Calculated properties

1. gaseous PhEt, name: ethylbenzene: binary-encounter-Bethe (BEB) theory on G0W0 levels//ωB97X-D3(BJ) (remark: not checked against measurements) total EI cross section (70 eV) 20.1 Å², total EI cross section (100 eV) 19.5 Å², total EI cross section (200 eV) 15.3 Å², total EI cross section (500 eV) 8.88 Å², total EI cross section (1000 eV) 5.36 Å²
2. α-Al$_{2}$O$_{3}$, complex formed by a hydrogen interstitial defect and a calcium-for-aluminum substitution, charge -1, spin 1/2, about C1 symmetry, nucleus: O with 3 Al at 1.84 to 1.92 Å, 1 H at 2.00 Å and 1 Ca at 2.29 Å, 2.0 Å from the atom with the most spin: PBEsol on HSE06 geometries (remark: this charge is never the stable one) isotropic ¹⁷O hyperfine constant A$_{iso}$ -48.0 MHz, electron–nuclear dipolar coupling constant T for ¹⁷O (A∥ = A$_{iso}$ + 2T) -13.8 MHz, eQV_zz/h at the ¹⁷O nucleus 3.01 MHz, Voronoi spin population of the atom 0.081 electrons
3. luzonite-type Ga$_{0.75}$Al$_{0.25}$As, copper-for-gallium substitution, an ordered alloy: HSE06 (remark: may be too deep; less sure for a partly filled d or f shell; this method missed its lab check) ε(−/0) − E$_{v}$ 0.28 eV, E$_{c}$ − ε(−/0) 1.39 eV, ε(2−/−) − E$_{v}$ 0.72 eV, E$_{c}$ − ε(2−/−) 0.95 eV
4. bare bixbyite Y2O3(111), ligand transfer O* + Hhfac → O-H* + hfac*, which hands hfac to a top Y atom (originally bonded to 5 O), 1.94 nm² cell: RPBE//r2SCAN+rVV10 (remark: not checked against measurements) reaction energy referenced to the separated reactants -1.92 eV, E$_{product}$ − E$_{reactants}$, with the surface in its lowest-energy form found -1.63 eV
5. V_O in a-InGaZnO$_{4}$ (cooling rate 270 K/ps), 168-atom sample no. 8: DD-PBE0 (remark: a learned potential made the glass; not checked against measurements) (+2/0) charge transition level below the conduction band minimum, between the most stable site of each charge state 0.40 eV
6. Si, complex formed by gallium on a lattice site and gold on a lattice site, charge -2, atom: Ga with 3 Si at 2.38 to 2.39 Å and 1 Au at 2.61 Å, part of the defect: r2SCAN ΔSCF (remark: such values missed their lab check, which had only other elements; one k-point can split like atoms by about 0.3 eV; less sure, as charge may have moved towards the hole) Ga 2p XPS chemical shift vs. Ga on the Si site (q = -1) 0.27 eV, core-hole screening contribution to the Ga 2p binding-energy shift with respect to substitutional Ga_Si with charge -1 0.06 eV
7. WC (P-6m2, no. 187), WC-type structure, under a constant hydrostatic tension of 2 GPa, in tension along [2-1-10], other stresses relaxed, stress and strain counted from the hydrostatic state: PBEsol (remark: not checked against measurements) ideal strength in tension (first peak of the true stress vs. strain curve) 65.5 GPa, ε$_{eng}$ at peak tensile stress 22.5 %
8. a-Ta$_{2}$O$_{5}$ surface, OH coverage 4.7 nm⁻², reaction O-H* + O-Ta(NtBu)(NEt2)2* → (O)2Ta(NtBu)(NEt2)* + HNEt2 (later ligand exchange; following O-H* + Ta(NtBu)(NEt2)3 → O-Ta(NtBu)(NEt2)2* + HNEt2; the grafted Ta is bonded to one O of the surface), 1.27 nm² cell: r2SCAN+rVV10 (remark: one patch of a glass that a learned potential made; other bonds change too; the starting surface has a lower form) zero-point vibrational energy correction to the barrier height -0.09 eV
9. 3C-SiC (F-43m) with S on 3.12% of the C sites (1.5×10²¹ cm⁻³), periodic array of neutral dopants, at the undoped r2SCAN lattice, no spin-orbit coupling: r²SCAN (remark: not checked against measurements; the Fermi level is uncertain) E$_{F}$ relative to the CB edge 0.808 eV
10. ZnEt2 adsorbed on hydroxylated MgO(111), with 13.1 bridging OH per nm², coverage 1.09 per nm², intact: HSE06-D3//r2SCAN+rVV10 (remark: not checked against measurements) ΔE$_{ads}$ (negative means binding) -0.89 eV
11. gaseous NiOF, name: fluorooxonickel: G0W0@ωB97X-D3(BJ)//ωB97X-D3(BJ) (remark: not checked against measurements) IE of occupied level 19, numbered from the top with degenerate levels merged 35.0 eV
12. one adsorbed Al atom at a B-type step (triangular microfacet) of Al(111) with an alternating Al–Ti step edge: PBEsol (remark: the added element's arrangement is assumed) closest Al contact distance at the base of the step 2.68 angstrom, net Bader charge at the bottom of the step -0.15 e, Hirshfeld local magnetic moment magnitude at the bottom of the step 0.00 μB
13. bare Mo(110) surface, band of the antisymmetric C-H stretch of CH3 bonded to three Mo (one mode per cell) at the reacting site after the step Pt(MeCp)Me3 → Pt(MeCp)Me2* + Me*, 1.1 nm² cell: PBEsol (remark: such values missed their lab check in r2SCAN+rVV10; other bonds also changed, which the equation doesn't show; the product may have lower forms) ν̃_harm 2588 1/cm
14. rutile TiO$_{2}$ (P4$_{2}$/mnm, no. 136), osmium-for-titanium substitution, net spin 3 μB at charge +1 and 2 μB at charge 0: r2SCAN + one-dimensional multiphonon theory with HSE06 coupling (remark: depends on the cell's size; the host also self-traps holes; other routes probably dominate; such values missed their lab check badly, and real capture can be far faster) direct nonradiative multiphonon hole capture cross section at T = 300 K, initial charge state 0 6.4e-23 cm²
15. amorphous In-Ga-O with In:Ga = 1:1, O atom (bonded to 2 In and 2 Ga at 1.91 to 2.32 Å), defect-free, quenched sample 8: LAK on r2SCAN geometries (remark: such values missed their lab check; a learned potential made the glass) ¹⁷O C_Q 2.93 MHz
16. zinc-blende ZnS(110), with one H2S for each top Zn, a third of them split into SH and H, band of the symmetric S-H stretch of hydrogen-bonded SH2 bonded to Zn (one mode per cell) at the reacting site after the step S-H* + MoO2Cl2 → S-MoO2Cl* + HCl, 1.2 nm² cell: r2SCAN+rVV10 (remark: not checked against measurements; the product may have lower forms) surface-normal component of the infrared intensity per cell 4.4 km/mol
17. amorphous indium gallium zinc oxide with an atomic ratio of In:Ga:Zn = 1:4:1, O atom (bonded to 2 Ga and 1 Zn; 2.54 Å from the defect) at an O vacancy holding two H (charge 0; as two H on metals; the missing O was bonded to 3 Ga and 1 Zn; nearest metals Ga at 1.7 Å, Ga at 2.0 Å, Ga at 2.4 Å, Zn at 2.7 Å and Ga at 3.5 Å): HSE06 on r2SCAN geometries (remark: such values missed their lab check; a learned potential made the glass) ¹⁷O C_Q 5.88 MHz
18. tetragonal SrTiO3 (I4/mcm), Mo on Ti's site, charge 0, spin 1, about C4h symmetry, nucleus: Ti with 6 O at 1.88 to 1.99 Å, 3.9 Å from the atom with the most spin, mean of 2 alike: PBEsol on HSE06 geometries (remark: hardly checked against measurements for such a metal; some of the distortion may be the host's own; the orbital term is left out, and may be large) ⁴⁷Ti anisotropic hyperfine coupling b (A∥ = a + 2b) -0.43 MHz
19. amorphous In-Ga oxide (In:Ga = 3:1), In atom (bonded to 4 O; 3.35 Å from the defect) at interstitial H (charge -1; as a hydroxyl; nearest metals In at 2.4 Å, Ga at 2.6 Å, In at 2.6 Å, In at 2.7 Å and In at 2.8 Å): HSE06 on r2SCAN geometries (remark: such values missed their lab check, which had only other elements; a learned potential made the glass; it may ionize in a larger cell; metals trap two of the electrons, and in HSE06 such forms are almost never as stable as charge +1) ¹¹⁵In NQCC (C_Q) 219 MHz
20. bilayer of ZrSSe (Se-Zr-S from the bottom) on ZrSSe (S-Zr-Se from the bottom) in AbC BcA stacking, sites lettered from the bottom, anions in capitals: rev-vdW-DF2 (remark: not checked against measurements) valence-band maximum (VBM) vs. vacuum above the slab -5.941 eV, conduction band minimum relative to the top vacuum level -5.406 eV
21. Re (P6$_{3}$/mmc, no. 194), cleavage fracture on (11-20) planes, cut between atomic planes 1.38 Å apart: r²SCAN (remark: in r2SCAN the structure is unstable, or nearly so, even before it's strained) rigid decohesion energy at an opening of 0.15 Å 0.208 J m⁻², rigid decohesion energy at an opening of 0.3 Å 0.688 J m⁻², rigid decohesion energy at an opening of 0.45 Å 1.303 J m⁻², rigid decohesion energy at an opening of 0.6 Å 1.972 J m⁻², rigid decohesion energy at an opening of 0.8 Å 2.844 J m⁻², rigid decohesion energy at an opening of 1.05 Å 3.799 J m⁻²
22. diffusion of the pair of substitutional Cl and a vacancy on Rh sites along the Σ3 (111)[1-10] symmetric tilt grain boundary in CsCl-type RhAl: PBEsol (remark: not checked against measurements) segregation energy of the defect from the RhAl lattice interior (negative = trapped at the boundary) -1.57 eV
23. magnesium- and zirconium-codoped wurtzite AlN, with 16.7% and 16.7% of cation sites occupied, respectively, (0001) film at +3% biaxial strain, one quasi-random Al32Mg8Zr8N48 cell, lowest unconstrained path found for polarization reversal in 48 formula units: r2SCAN+rVV10 (remark: not checked against measurements) polarisation switching barrier 44.4 meV per formula unit
24. pre-reactive complex for gas-phase ligand exchange between SiBr$_{2}$(CH$_{3}$)$_{2}$ and Al(CH$_{3}$)$_{3}$ to form SiBr(CH$_{3}$)$_{3}$ and Al(CH$_{3}$)$_{2}$Br, singlet: r2SCAN-D4//ωB97X-D3(BJ) (remark: not checked against measurements) H(298 K) − ΣH(free reactants, 298 K) -30.1 kJ mol⁻¹
25. insertion B(CH$_{3}$)$_{3}$(g) + SiF$_{2}$(g) → CH$_{3}$B(CH$_{3}$)SiF$_{2}$CH$_{3}$(g): r2SCAN-D4//ωB97X-D3(BJ) ΔH of reaction at 298 K -134.4 kJ mol⁻¹
26. substitutional Al on the Hf site in an a-HfO$_{2}$/a-SiO$_{2}$ stack between TiN(001) electrodes with an excess of 1.7 O per nm², 9.3 Å from the electrode's outer plane at interface 1 (with the amorphous HfO2) and 2.9 Å from the boundary between the oxides, in the amorphous HfO2, at a site bonded to 7 O, 8.6×10¹³ per cm²: LAK (remark: one site in one model) change in the electrode's Bader electron count caused by the defect -0.52, q$_{B}$(Al), the net Bader charge 2.59 e
27. distorted form of the adsorbate-free c-TaN(100) surface, surface Ta atom (bonded to 5 N, and to Cl of the adsorbate; 0.6 Å below the adsorbate-free surface's top heavy atom; one of 2 alike) beside intact adsorbed BCl3, coverage 0.65 per nm²: RPBE ΔSCF on r2SCAN+rVV10 geometries (remark: its lab check passed, but had no case like this; the thin slab distorts; the surface is metastable, as it has a lower form; the slab is probably too thin, so it may be 0.4 eV off; a bond of the surface opens) E$_{B}$(Ta 4f7/2) − E$_{B}$(substrate Ta 4f7/2) -0.18 eV
28. amorphous In-Zn oxide (In:Zn = 2:1), Zn atom (bonded to 4 O at 1.91 to 2.07 Å), defect-free, quenched sample 4: LAK on r2SCAN geometries (remark: such values missed their lab check; a learned potential made the glass) electric quadrupole interaction constant C_Q(⁶⁷Zn) -23.9 MHz
29. 4H-SiC (P63mc), Mg on Si's site next to O on C's site, 4H polytype, charge +1, spin 1/2, on the hexagonal site of C and the quasi-cubic site of Si, about C1 symmetry, nucleus: Si with 4 C at 1.85 to 1.89 Å, 1.85 Å from the atom with the most spin, the lower in isotropic coupling's size of 2 such: PBEsol on HSE06 geometries (remark: the isotropic part lacks core polarization) Si-29 contact hyperfine constant 16.0 MHz, ²⁹Si anisotropic hyperfine parameter b (with A∥ = a + 2b) 0.34 MHz
30. protonolysis reaction SiClI$_{2}$CH$_{3}$(g) + HI(g) → SiClI$_{3}$(g) + CH$_{4}$(g): ωB97M-V//ωB97X-D3(BJ) ratio of the Eckart tunneling-corrected to the uncorrected rate constant for the highest TS at 100 °C 1.2, ratio of the Eckart tunneling-corrected to the uncorrected rate constant for the highest TS at 200 °C 1.1, ratio of the Eckart tunneling-corrected to the uncorrected rate constant for the highest TS at 300 °C 1.1, ratio of the Eckart tunneling-corrected to the uncorrected rate constant for the highest TS at 400 °C 1.1
31. hexagonal MoTe$_{2}$, ruthenium interstitial defect: r2SCAN+rVV10 net atomic charge of Ru from Bader analysis, defect charge state +1 -0.21 e, net atomic charge of Ru from Bader analysis, defect charge state -1 -0.22 e, net atomic charge of Ru from Bader analysis, defect charge state -2 -0.23 e
32. amorphous Ga-Zn-O with Ga:Zn = 2:1, O atom (bonded to 2 Ga and 1 Zn; 3.46 Å from the defect) at an O vacancy holding one H (charge -1; as H on metal; the missing O was bonded to 2 Ga and 1 Zn; nearest metals Ga at 1.4 Å, Zn at 1.8 Å, Ga at 2.2 Å, Ga at 3.1 Å and Ga at 3.2 Å): LAK on r2SCAN geometries (remark: such values missed their lab check; a learned potential made the glass; metals trap two of the electrons) ¹⁷O C_Q 4.57 MHz